Computed values

Sulfur on the oxygen site in ordered Hf$_{0.5}$Zr$_{0.5}$O$_{2}$ (Pc) (polar orthorhombic phase, Hf and Zr in alternate (001) planes, charge +3, spin 1/2, on the O site with 2 Hf and 1 Zr at a mean 2.11 Å, about C1 symmetry, nucleus: Zr with 7 O at 1.97 to 2.37 Å, 4.38 Å from the atom with the most spin) was studied in r²SCAN on HSE06 geometries (remark: this charge is never the stable one; the isotropic part lacks core polarization; in a test radical the isotropic part was over 25% off the all-electron value), where its anisotropic component (A∥ − A$_{iso}$)/2 of the ⁹¹Zr hyperfine tensor equals -4.93 MHz. Ag on Zr's site in monoclinic ZrO2 (P21/c) (charge 0, spin 1/2, about C1 symmetry, nucleus: Zr with 7 O at 2.06 to 2.25 Å, 4.76 Å from the atom with the most spin) was studied in r²SCAN on HSE06 geometries (remark: a lower, rearranged state exists; the isotropic part lacks core polarization; in a test radical the isotropic part was over 25% off the all-electron value), where its anisotropic component (A∥ − A$_{iso}$)/2 of the ⁹¹Zr hyperfine tensor equals -0.69 MHz.